Simulation summary

Calculations on the P(As) defect in CuBaAs in I41md (1 in 10) with HSE06 yield a theoretical widest gap near the Fermi level of 0.733 eV and a theoretical gap between filled and empty levels of 0.733 eV. Calculations on the (110) surface of Y2PdGe in P21/m (10.0 Å film) with PBEsol yield a density of states within about 0.2 eV of the Fermi level of 0.873 states/eV per atom. Calculations on the Vac(Pt)^{0} defect (site 4 of 4) in ordered PtS1.5Se0.25Te0.25 in P3m1 (36-atom cell) with r2SCAN+D3(BJ) yield a mean outward shift of the defect site's first shell of neighbours of 0.083 Å and a largest shift of a host atom of 0.280 Å. Calculations on Nb substituting for Ge (6-fold site) in CaGe2O5 in Pbam (1 in 8) with r2SCAN+D3(BJ) yield a net spin moment of the cell of 1 μB and a largest spin moment on one atom of 0.519 μB.